Simulation summary

| formula | symmetry | case | theory | remark | result |
|---|---|---|---|---|---|
| Si at the Σ5 [001] symmetric tilt grain boundary with (310) boundary plane in fcc Ir | - | interstitial segregant, 1.07 atoms/nm² of boundary | PBEsol + Landauer transport | the same calculation in r2SCAN missed its lab check on pure metals' clean boundaries; may not be converged | additional specific resistance due to the solute -0.030 fΩ m²; AR 0.754 fΩ m²; average electron reflection coefficient 60.8 %; Landauer conductance per unit area 0.8065 ×10¹⁵ S/m² |
| As substituting for Si at the Σ5 (310)[001] symmetric tilt grain boundary in diamond-cubic Si | - | substituting for Si 0.9 Å from the boundary plane, charge 0, one solute atom per 0.94 nm² | r²SCAN | not checked against measurements; a carrier is delocalized, so it depends on the cell's size | segregation energy from substitutional solution in bulk silicon (negative when the solute is bound) -0.06 eV |
| gas-phase dissociation TaCl5(NCMe) → TaCl5 + MeCN | - | NCMe: acetonitrile | PBE0-D3(BJ)//ωB97X-D3(BJ) | not checked against measurements | bond dissociation energy (BDE) at 0 K 0.86 eV |
| Ti_i in amorphous Ru37Ta37N26 | - | largest interstitial voids as initial sites, relaxed, arithmetic mean over sites | r²SCAN | a learned potential made the glass | Bader charge of Ti at rest 1.60 e; V_Bader(Ti) at the energy minimum 8.7 Å³; magnetic moment of Ti at rest (not at a saddle point) 0.0 Bohr magnetons; distance from Ti to its nearest neighbor at rest 1.98 Å |
| pristine monoclinic HfO2(-111) | - | F atom (in F5Mo; bonded to Mo, and to Hf of the surface; one of 2 alike) of reacted MoF6 (split into F5Mo (on Hf and O) and F (on Hf)), surface coverage 0.76 nm⁻² | r²SCAN ΔSCF on r²SCAN+rVV10 geometries | its lab check passed, but had no case like this; other products may be lower | BE(F 1s) relative to E_vac of the surface prior to adsorption (single-line experimental calibration) 690.67 eV |
| Ge | Fd-3m | ordered alloy with Si on 1 of 2 Ge sites, neutral GeSi cell of symmetry F-43m | RPBE | - | average lattice constant a (per host unit cell) 5.639 Å |
| α-cristobalite SiO2(101) with 4.9 Si-CH3 per nm² | - | etch step (*O)3Si(CH3) + H2O(g) → (*O)2Si(CH3)(OH) + *OH (H2O breaking the Si-O back bond), simulation cell of 1.63 nm² | transition-state theory on RPBE//r²SCAN+rVV10 | r2SCAN+rVV10 missed its lab check on barriers; a lower path may exist | decadic logarithm of the barrier-crossing frequency per vacant site in s⁻¹ from the gas at 1 Torr and 25 °C -31.7; decadic logarithm of the barrier-crossing frequency per vacant site in s⁻¹ from the gas at 1 Torr and 250 °C -17.4; decadic logarithm of the barrier-crossing frequency per vacant site in s⁻¹ from the gas at 1 Torr and 600 °C -9.6 |
| wurtzite ZnO with Mg on 50% of the cation sites, with the dopants confined to every second basal plane | - | stress-free, Zn24Mg24O48 cell, single domain | GGA-PBEsol | not checked against measurements | piezoelectric stress constant e33 1.51 C/m²; piezoelectric stress constant e31 -0.60 C/m²; piezoelectric stress constant e15 -0.45 C/m²; e31,f -1.48 C/m² |
| gaseous Ru(allyl)I⁺ | - | doublet, cation of: (allyl)iodoruthenium | ωB97X-D3(BJ) | a ground state's spin is unsure | ZPE 1.977 eV |
| fluorinated m-ZrO2(-111), F areal density 18.0 × 10¹⁴ cm⁻² | - | ligand transfer F* + SiCl2(CH3)2 → Cl* + SiFCl(CH3)2, which hands Cl to a top Zr atom (originally bonded to 5 F and 3 O), surface area of 1.33 nm² per cell | RPBE//r²SCAN+rVV10 | r2SCAN+rVV10 missed its lab check on barriers; the product has a lower form; the starting site has a lower form; the surface is metastable, as it has a lower form | maximum energy climb along the path through desorption, from any state to a later one 1.71 eV |
| amorphous Al2O3 surface with OH at an areal density of 7.2 nm⁻² | - | surface Al atom (bonded to 5 O, and to N of the adsorbate; 1.9 Å below the adsorbate-free surface's top heavy atom) beside intact adsorbed HNMe2, surface coverage 0.90 nm⁻² | PBEsol ΔSCF on r²SCAN+rVV10 geometries | one small patch, and a learned potential made the glass; the surface is metastable, as it has a lower form | Al 2p3/2 chemical shift referenced to the substrate's own Al 2p3/2 line 0.51 eV |
| MoO2/Mo(111) | - | - | r²SCAN+rVV10//rev-vdW-DF2 | the same calculation in rev-vdW-DF2 missed its lab check on binding energies | ΔG_ads (harmonic approximation, 200 °C, 10 Pa) -6.25 eV; ΔG_ads (harmonic approximation, 300 °C, 10 Pa) -5.96 eV; ΔG_ads (harmonic approximation, 400 °C, 10 Pa) -5.67 eV |
| gas-phase reaction ZnMe(OEt) → ZnHMe + MeCHO | - | - | r²SCAN-D4//PBE0-D3(BJ) | not checked against measurements | enthalpy of activation at 298 K (one step) 128.3 kJ/mol |
| one aluminum atom on an unsupported 1H-MoS2 monolayer with two neighbouring sulfur vacancies on the upper side | - | - | rev-vdW-DF2 on r²SCAN+rVV10 geometries | not checked against measurements | E_a for penetration of the sheet from above, from the landing site 2.88 eV; ΔE‡ for upward passage through the sheet, relative to the landing site on the lower face 2.61 eV |
| Cu_i in amorphous CaMgSi2O6 | - | charge state +1, averaged over the lowest-energy site in each cell | r²SCAN | this method missed its lab check; a learned potential made the glass | shortest interatomic distance from Cu 1.83 Å |
| 85° asymmetric boundary in hcp ruthenium where an (1 -1 0 1) plane meets an (-5 6 -1 -7) plane | - | - | LAK + Landauer transport | the same calculation in r2SCAN missed its lab check | AR 0.640 fΩ m²; mean reflection coefficient for electrons arriving from the (1 -1 0 1) grain 50.9 %; mean reflection coefficient for electrons arriving from the (-5 6 -1 -7) grain 51.9 %; Landauer conductance per unit area 0.8031 ×10¹⁵ S/m² |